Computed values

At the r²SCAN level, Pt4HgSn7 (P-43m, #215) shows a bulk modulus of 103 GPa. At the r²SCAN level, Hf2TaC2Te (P63/mmc, #194) shows a bulk modulus of 185 GPa.